compound & space group & functional & formation energy from the elements [eV per atom] \\
\hline
Tl3La2ScSe6 & C2/m & r2SCAN+rVV10 & -1.56 \\
AuRb$_{6}$I$_{2}$Cl$_{3}$ & C2/m & r2SCAN+rVV10 & -1.72 \\
MnRb$_{2}$Cl$_{6}$ & Fm$\bar{3}$m & r2SCAN+U+rVV10 & -1.67 \\
Zn3P6N12Cl & R3m & r2SCAN & -0.56 \\